gallium zinc oxide (amorphous, 5 Ga per 1 Zn), Ga atom (bonded to 4 O; 3.83 Å from the defect) at interstitial H (charge +1; as a hydroxyl; nearest metals Ga at 2.3 Å, Ga at 2.4 Å, Ga at 2.6 Å, Zn at 2.6 Å and Ga at 3.1 Å)
functional: LAK on r2SCAN geometries
remark: such values missed their lab check; a learned potential made the glass
C_Q(⁷¹Ga): -10.6 MHz

amorphous Al$_{2}$O$_{3}$ with a surface OH density of 7.2 nm⁻², Ru atom (in a molecule with no bond to the surface; bonded to 7 C) of intact adsorbed tricarbonyl(2,3-dimethylbutadiene)ruthenium, adsorption density 0.90 nm⁻²
functional: PBEsol ΔSCF on r2SCAN+rVV10 geometries
remark: its lab check passed, but had no case like this; one small patch, and a learned potential made the glass; the surface is metastable, as it has a lower form; its calibration, in a metal, may not carry over; less sure for a transition metal in a compound
Ru 3d5/2 core-level binding energy (CLBE, from the surface's pre-adsorption vacuum level, aligned to one measured peak): 286.93 eV